Calculated properties

NaCrSe2 (R-3m)
functional: DFT-LDA
largest spin moment on one atom: 3.371 μB
observed: ordered moment = 2.36 μB (for Cr, powder neutron diffraction)

Al2PAs (P3m1), neutral aluminum vacancy defect (site 5 of 6), 48-atom cell
functional: DFT-LDA
remark: doubtful: the moment doesn't fit the electron count, so bands are partly filled on this k-mesh
net spin moment of the cell: 1.222 μB
largest spin moment on one atom: 0.128 μB

TiTaRu2 (P4/mmm), (110) surface, 4.4 Å film
functional: DFT-LDA
density of states within about 0.2 eV of the Fermi level: 0.762 states/eV per atom

SiGe (P3m1), antimony on the germanium site (site 5 of 6), 1 in 18
functional: GFN1-xTB (tight binding)
calculated gap between filled and empty levels: 0.000 eV

hexagonal close-packed Y, (0001) surface, 8.4 Å film
functional: GGA-PBEsol
mean distance to the nearest neighbour: 3.430 Å
distance between the film's outermost nuclei: 5.464 Å
shortest distance between two atoms: 3.430 Å

HfZrGe2S2 (P4mm)
functional: PET-MAD-S 1.6 (machine-learned potential)
shear modulus (Hill average): 74.00 GPa
Young's modulus (Hill average): 184.8 GPa
elastic constant C11: 199.9 GPa
elastic constant C12: 86.83 GPa
elastic constant C13: 74.07 GPa
elastic constant C33: 235.4 GPa

Sb2InP3 (P-6m2), (11-20) surface, 9.2 Å film
functional: PET-MAD-S 1.6 (machine-learned potential)
surface energy: 0.17 J/m²

MoSnS4 (P-6m2), Bi substituting for Sn, 1 in 4
functional: r²SCAN+D3(BJ)
calculated gap between filled and empty levels: 0.000 eV

RbYF4 (R-3m), lutetium on the yttrium site, 1 in 4
functional: GGA-PBEsol
lattice constant a: 3.967 Å
lattice constant c: 21.77 Å
mean distance from the doped site to its 8 nearest neighbours: 2.248 Å
change in volume per atom: -1.261 %

Ta2Hf2CN3 (P-6m2), tungsten on the hafnium site, 1 in 8
functional: r²SCAN
lattice constant a: 3.137 Å
lattice constant c: 10.63 Å
mean distance from the doped site to its 6 nearest neighbours: 2.279 Å
change in volume per atom: -0.699 %

Si2N2O (Cmc2_1), boron on the silicon site, 1 in 12
functional: GGA-PBEsol
remark: doubtful: it includes the strain energy of another functional's geometry
substitution energy: 3.05 eV

B-type Sc2O3, (100) surface, 4.3 Å film
functional: GGA-PBE
remark: doubtful: it includes the strain energy of another functional's geometry
surface energy: 1.22 J/m²

ScTeCl, silicon on the scandium site in a sheet, under +1% of biaxial strain in its plane, 25% Si
functional: RPBE
remark: doubtful: the moment doesn't fit the electron count, so bands are partly filled on this k-mesh
net spin moment of the cell: 0.875 μB
largest spin moment on one atom: 0.200 μB

Zr3Ta2C5 (R-3m)
functional: r²SCAN
density of states within about 0.2 eV of the Fermi level: 0.267 states/eV per atom

MgGeN2 (P3m1), neutral germanium-on-magnesium antisite defect, 36-atom cell, from the pure elements
functional: r²SCAN+D3(BJ)
remark: doubtful: it includes the strain energy of another functional's geometry
defect formation energy: 2.87 eV

CdO (F-43m), (110) surface, 10.8 Å film
functional: HSE
electron affinity: 5.12 eV

MnP-type PtGe, (001) surface, 6.1 Å film
functional: GGA-PBEsol
mean distance to the nearest neighbour: 2.499 Å
distance between the film's outermost nuclei: 5.156 Å
shortest distance between two atoms: 2.470 Å

SiC (Ama2), (100) surface, 7.2 Å film
functional: r²SCAN
calculated band gap: 0.00 eV
observed: bulk SiC (6H, P63mc): band gap = 3.0 eV (300 K)

MoMn (Cmmm)
functional: GGA-PBEsol
density of states within about 0.2 eV of the Fermi level: 0.980 states/eV per atom
mean Fermi velocity: 4.217 10⁵ m/s
spin polarisation near the Fermi level: 39.47 %
largest spin moment on one atom: 1.644 μB

TaW2 (Fmmm), (001) surface, 13.6 Å film
functional: GGA-PBEsol
density of states within about 0.2 eV of the Fermi level: 0.628 states/eV per atom

NbWS4 (P-6m2)
functional: MS2
density of states within about 0.4 eV of the Fermi level: 0.352 states/eV per atom

tetragonal rutile VO2, (001) surface, 5.7 Å film
functional: GGA-PBE
net moment: 0.33 μB per atom

MnCoNi6 (P4/mmm)
functional: GGA-PBEsol
volume: 10.6 Å³ per atom

CoBr3 (P6_3/mcm)
functional: DFT-LDA
remark: doubtful: it includes the strain energy of another functional's geometry
energy of formation: -0.67 eV per atom

YScInN3 (P3m1), (11-20) surface, 8.4 Å film
functional: GGA-PBE
mean distance to the nearest neighbour: 2.193 Å
distance between the film's outermost nuclei: 6.865 Å
shortest distance between two atoms: 2.051 Å

AgTlSe (Pnma), (010) surface, 4.7 Å film
functional: GGA-PBE
surface energy: 0.15 J/m²

WSiC2 (P3m1), (11-20) surface, 9.3 Å film
functional: optB86b-vdW
work function: 4.76 eV

TlGaTe2 (I4/mcm)
functional: BLYP
bulk modulus: 20 GPa

TiGeSi (Fdd2), (110) surface, 10.6 Å film
functional: DFT-LDA
density of states within about 0.2 eV of the Fermi level: 0.507 states/eV per atom

LaCu2InO4 (C2/m), (010) surface, 9.1 Å film
functional: HSE
calculated smallest direct gap: 2.501 eV

Ru, thin (0001)-oriented layer, about 13 Å thick, with Fe for the outermost Ru
functional: GGA-PBEsol
remark: doubtful
mean distance to the nearest neighbour: 2.575 Å
distance from a replaced site to the nearest atom of the rest of the film: 2.552 Å

CaAg (Cmcm)
functional: vdW-DF-C09
density of states within about 0.2 eV of the Fermi level: 0.575 states/eV per atom
mean Fermi velocity: 5.690 10⁵ m/s